Calculated properties

When a (100) slab of ordered Zr<sub>0.25</sub>Ti<sub>0.75</sub>N [#139] (4.3 Å film) is calculated with HSE06 (remark: doubtful), the density of electronic states g(E) within roughly 0.2 eV on either side of the Fermi level is 0.366 states/eV per atom.
We ran HISS on Ge substituting for C (next to 3 Nb and 1 Si) in ZrNb2Si2C5 [P3m1] (1 in 20) and found that its density of electronic states g(E) within roughly 0.4 eV on either side of the Fermi level is 0.177 states/eV per atom.